Compound; Space group; Case; Functional; Remark; Result; experiment
VSn4S5Se5; P3m1, trigonal; neutral tin vacancy (site 3 of 4), 45-atom cell, from the pure elements; r²SCAN+D3(BJ); doubtful: it includes the strain energy of another functional's geometry; energy of formation 5.2 eV; -
Mg2CdHgTe4; Amm2, orthorhombic; bismuth atom occupying a tellurium lattice site (next to 1 Cd, 1 Hg and 2 Mg), 1 in 16; r²SCAN+D3(BJ)-ATM; -; substitution energy E_sub 2.3 eV; -
LiSrAs; Pnma, orthorhombic; -; r2SCAN; -; computed Eg 1.5 eV; -
Mo2CoNiSi2; R3m; -; PET-OMat-S (machine-learned potential); without LO-TO splitting; top zone-centre optical mode 325 cm^-1; -
BaPt4Al6; P-6m2, hexagonal; neutral platinum vacancy (8-fold site), 33-atom cell, from the pure elements; MACE-MPA-0 (machine-learned potential); -; energy of formation 2.7 eV; -
Ti5C4N; R-3m, rhombohedral; phosphorus atom occupying a carbon lattice site (site 2 of 2), 1 in 16; r2SCAN; -; substitution energy E_sub 1.5 eV; -
Fe6PtPd; P4/mmm, tetragonal; -; PBEsol; -; "cell length a 3.671 Å; c-axis lattice parameter 7.356 Å"; -
Ta2NbW4; Cm, monoclinic; -; MS-B86bl; -; mean density of states in a window of roughly ±0.4 eV centred on EF 0.650 states/eV per atom; -
CdInSbS; R3m, rhombohedral; (11-20) surface plane, 8.8 Å film; PBEsol+D3(BJ); doubtful: it includes the strain energy of another functional's geometry; specific surface energy 0.5 J/m²; -
PtAg2; P-3m1; -; PBEsol; -; E_f 0.0 eV atom⁻¹; -
rocksalt indium monoarsenide; -; (110) surface plane, 16.0 Å film; PBEsol; -; specific surface energy 0.6 J/m²; InAs (F-43m): surface energy = 0.43 J/m² (single crystal, (110) face, indentation)
Pb4CdS3Se2; R3m, rhombohedral; (11-20) surface plane, 6.2 Å film; HSE06; doubtful: the cell's symmetry or starting geometry may have kept it from a lower structure; valence band maximum below the vacuum level 5.1 eV; -
Mn2AlSi; P4/mmm, tetragonal; neutral aluminum vacancy, 32-atom cell; PBEsol; -; "mean density of states in a window of roughly ±0.4 eV centred on EF 0.816 states/eV per atom; spin polarization near EF -48.72 %; total magnetic moment per cell 21.84 μ_B; largest local spin magnetic moment μ_spin 2.135 μ_B"; -
BaSrSn2Se4; P2/m, monoclinic; phosphorus atom occupying a selenium lattice site (next to 1 Ba, 3 Sn and 2 Sr), 1 in 16; HSE06; -; "computed largest spacing between adjacent energy levels near the Fermi level 1.253 eV; computed HOMO-LUMO energy gap ΔEHL 0.000 eV"; -
Ga2AlAsSb2; Pm, monoclinic; silicon atom occupying a gallium lattice site (site 3 of 4), 1 in 8; OFR2; doubtful: it includes the strain energy of another functional's geometry; substitution energy E_sub 1.3 eV; -
PdNiCu2; R-3m; (10-10) surface, 6.0 Å film; WC; -; "mean density of states in a window of roughly ±0.2 eV centred on EF 0.962 states/eV per atom; spin polarization near EF -44.69 %; largest local spin magnetic moment μ_spin 0.645 μ_B"; -
Pd5Si; Cmcm, orthorhombic; neutral oxygen interstitial, 36-atom cell; HISS; -; mean density of states in a window of roughly ±0.4 eV centred on EF 0.408 states/eV per atom; -
HfW2TiO8; Cmm2, orthorhombic; neutral hydrogen interstitial, 24-atom cell, from the pure elements; r2SCAN; -; energy of formation 1.1 eV; -
InGaO2; R-3m, rhombohedral; (11-20) surface plane, 9.0 Å film; HSE06; doubtful: it includes the strain energy of another functional's geometry; specific surface energy 1.2 J/m²; -
TiCu2; Cmcm, orthorhombic; (010) surface plane, 11.3 Å film; LDA; -; vacuum work function 4.8 eV; -
ScZrCoSi2; C2/m, monoclinic; -; PBEsol; -; computed Eg 0.0 eV; -
K2AlF6; P-3m1, trigonal; (11-20) surface plane, 11.2 Å film; r²SCAN+D3(BJ)-ATM; -; vacuum work function 8.6 eV; -
Rh2Co3Ni; P3m1; -; SevenNet-0 (machine-learned potential); -; lowest zone-center optical phonon frequency (negative if imaginary) 56.93 cm^-1; -
W2Mo3Se10; Cm, monoclinic; -; PET-OMAD-S+D3(BJ) (machine-learned potential); -; "shear modulus (VRH average) 46.68 GPa; polycrystalline Young's modulus (Hill) 115.3 GPa; νH 0.235"; -